Calculated properties

Crystal, Symmetry, Method, Result
CuMn3Cr2(PO4)6, P1, r2SCAN+U, magnetisation 0.11 T; spin polarisation at Fermi level 100 %
Ce1 Cl5 Y1, "P21/m, No. 11", r2SCAN+U, magnetisation 0.13 T
As2 Cu1 O6, "P42/mnm, No. 136", r2SCAN, magnetisation 0.14 T; spin polarisation at Fermi level -87 %
Na3 Pu3 Se8 Sn1, "R-3m, No. 166", r2SCAN+rVV10, magnetisation 0.42 T; spin polarisation at Fermi level 84 %
Ir1 K3 O4, "I4/mmm, No. 139", r2SCAN, magnetisation 0.17 T
Cr2 Mo1 V1, "F-43m, No. 216", r2SCAN, magnetisation 0.017 T; spin polarisation at Fermi level -13 %
Cs1 F6 Fe1 In1, "C2, No. 5", r2SCAN+U, magnetisation 0.26 T
Co1 Ni1 Pd2, "P4/mmm, No. 123", r2SCAN, magnetisation 0.80 T; spin polarisation at Fermi level -75 %
Au5 Ni1 Pd6, "Immm, No. 71", r2SCAN, magnetisation 0.11 T; spin polarisation at Fermi level -21 %
Ir1 Ni4 Rh3, "C2/m, No. 12", r2SCAN, magnetisation 0.82 T; spin polarisation at Fermi level -40 %
Rb3Li2ZnF9, P-3m1, r2SCAN, magnetisation 0.11 T; spin polarisation at Fermi level -100 %
Cl8 Cu1 H2 Pu1, "P-1, No. 2", r2SCAN+rVV10, magnetisation 0.13 T
Co5 Cu1 Te8, "F-43m, No. 216", r2SCAN, magnetisation 0.076 T; spin polarisation at Fermi level 40 %
Al9 Co8 Ti13, "R3m, No. 160", r2SCAN, magnetisation 0.053 T; spin polarisation at Fermi level -2 %
Na2 Pu1 S4 U1, "P2/m, No. 10", r2SCAN, magnetisation 0.49 T; spin polarisation at Fermi level 100 %
Co14 Ni1 Pt1, "Amm2, No. 38", r2SCAN, magnetisation 1.73 T; spin polarisation at Fermi level -69 %